Simulation summary

B2GP-PLYP-D3(BJ)//ωB97X-D3(BJ) run on dissociative attachment of a free electron to MoF4(NH2) (gas phase, products MoF3(NH2)⁻ and F) (remark: not checked against measurements) finished: 0 K thermochemical limit for the reaction = 3.09 eV
PBE0-D3(BJ)//ωB97X-D3(BJ) run on the gas-phase dissociative ionization e⁻ + Me2SO → CH3S(O)CH2⁺ (rearranged) + H + 2 e⁻, parent molecule: dimethyl sulfoxide (remark: not checked against measurements) finished: 0 K thermochemical limit for the reaction = 11.53 eV
CCSD(T)//ωB97X-D3(BJ) run on gas-phase dipolar dissociation e⁻ + Ir(SiH3)(CO)2 → Ir(SiH3)(CO)⁻ + CO⁺ + e⁻ (remark: not checked against measurements; includes a large, rough spin-orbit shift) finished: 0 K thermochemical limit for the reaction = 13.90 eV
r²SCAN-D4//ωB97X-D3(BJ) run on gas-phase ion-pair formation e⁻ + Hf(OMe)4(OH2) → Hf(OMe)3(OH2)⁺ + OCH3⁻ + e⁻ (remark: not checked against measurements) finished: 0 K thermochemical limit for the reaction = 8.01 eV
r²SCAN-D4//ωB97X-D3(BJ) run on dissociative attachment of a free electron to C6F12O (gas phase, products CF3CFC(O)CF(CF3)2⁻ and F), parent molecule: perfluoro(2-methyl-3-pentanone) (remark: not checked against measurements) finished: 0 K thermochemical limit for the reaction = 1.04 eV
ωB97M-V//ωB97X-D3(BJ) run on electron-induced heterolytic cleavage CoCl2(PH3) → CoCl(PH3)⁺ + Cl⁻ in the gas phase (remark: not checked against measurements) finished: 0 K thermochemical limit for the reaction = 7.54 eV
PBE0-D3(BJ)//ωB97X-D3(BJ) run on reaction Ru(NH2)2(g) + e⁻ → Ru(NH2)(g) + NH2⁻(g) (remark: not checked against measurements; a ground state's spin is unsure) finished: 0 K thermochemical limit for the reaction = 2.57 eV
CCSD(T)//ωB97X-D3(BJ) run on electron-impact dissociative attachment of IrH2F gas forming IrH2 and F⁻ (remark: not checked against measurements) finished: 0 K thermochemical limit for the reaction = 0.66 eV
PBE0-D3(BJ)//ωB97X-D3(BJ) run on gas-phase ion-pair formation e⁻ + Si(OH)2(OMe)2 → Si(OH)2(OMe)⁺ + OCH3⁻ + e⁻ (remark: not checked against measurements) finished: 0 K thermochemical limit for the reaction = 10.20 eV
CCSD(T)//ωB97X-D3(BJ) run on electron-induced fragmentation of a free Rh(O2CH)2 molecule into Rh(O2CH) + O2CH⁺ + 2e⁻ with the ion in a rearranged structure (remark: not checked against measurements) finished: 0 K thermochemical limit for the reaction = 11.65 eV
ωB97M-V//ωB97X-D3(BJ) run on the gas-phase dissociative ionization e⁻ + Ru(allyl)Br(CO) → Ru(allyl)Br + CO⁺ + 2 e⁻ (remark: not checked against measurements) finished: 0 K thermochemical limit for the reaction = 15.99 eV
CCSD(T)//ωB97X-D3(BJ) run on dissociative (e,2e) reaction of gas-phase CoClBr leading to neutral CoCl and the Br⁺ ion (remark: not checked against measurements; spin-contaminated) finished: 0 K thermochemical limit for the reaction = 15.51 eV
B2GP-PLYP-D3(BJ)//ωB97X-D3(BJ) run on gas-phase DEA pathway of MnH(CO)5 with MnH(CO)4⁻ as the ionic fragment and CO as the neutral fragment (remark: not checked against measurements) finished: 0 K thermochemical limit for the reaction = -0.59 eV
r²SCAN-D4//ωB97X-D3(BJ) run on gas-phase ion-pair formation e⁻ + CoMe(CO)2 → CoMe(CO)⁻ + CO⁺ + e⁻ (remark: not checked against measurements) finished: 0 K thermochemical limit for the reaction = 13.67 eV
CCSD(T)//ωB97X-D3(BJ) run on the gas-phase ion-pair formation e⁻ + Al(OAc) → Al⁺ + OAc⁻ + e⁻ (remark: not checked against measurements) finished: 0 K thermochemical limit for the reaction = 8.15 eV
CCSD(T)//ωB97X-D3(BJ) run on dissociative (e,2e) reaction of gas-phase FeCl(CO) leading to neutral Fe(CO) and the Cl⁺ ion (remark: not checked against measurements; a ground state's spin is unsure) finished: 0 K thermochemical limit for the reaction = 17.83 eV
PBE0-D3(BJ)//ωB97X-D3(BJ) run on gas-phase dissociative ionization e⁻ + Ge(CH2tBu)Cl3 → Ge(CH2tBu)Cl2⁺ + Cl + 2 e⁻ (remark: not checked against measurements) finished: 0 K thermochemical limit for the reaction = 11.16 eV
B2GP-PLYP-D3(BJ)//ωB97X-D3(BJ) run on the gas-phase dissociative electron attachment e⁻ + Zr(CF3)(OMe)3 → Zr(OMe)3⁻ + CF3 (remark: not checked against measurements) finished: 0 K thermochemical limit for the reaction = 2.95 eV
PBE0-D3(BJ)//ωB97X-D3(BJ) run on the gas-phase ion-pair formation e⁻ + BH2Ph → BH2⁺ + Ph⁻ + e⁻ (remark: not checked against measurements) finished: 0 K thermochemical limit for the reaction = 12.54 eV
B2GP-PLYP-D3(BJ)//ωB97X-D3(BJ) run on gas-phase ion-pair formation e⁻ + Cu(allyl)2 → Cu(allyl)⁺ + allyl⁻ + e⁻ (remark: not checked against measurements) finished: 0 K thermochemical limit for the reaction = 8.35 eV
r²SCAN-D4//ωB97X-D3(BJ) run on gas-phase dissociative ionization e⁻ + SnMe3(OMe) → SnMe3⁺ + OCH3 + 2 e⁻ (remark: not checked against measurements) finished: 0 K thermochemical limit for the reaction = 9.66 eV
ωB97M-V//ωB97X-D3(BJ) run on gas-phase ion-pair formation e⁻ + IrH(chd) → IrH⁻ + chd⁺ + e⁻, chd: 1,3-cyclohexadiene (remark: not checked against measurements) finished: 0 K thermochemical limit for the reaction = 9.66 eV
PBE0-D3(BJ)//ωB97X-D3(BJ) run on electron-impact dissociative attachment of Cl2O gas forming ClO and Cl⁻ (remark: not checked against measurements) finished: 0 K thermochemical limit for the reaction = -2.17 eV
r²SCAN-D4//ωB97X-D3(BJ) run on the gas-phase ion-pair formation e⁻ + GeF4(NHMe2) → GeF3(NHMe2)⁺ + F⁻ + e⁻ (remark: not checked against measurements) finished: 0 K thermochemical limit for the reaction = 8.55 eV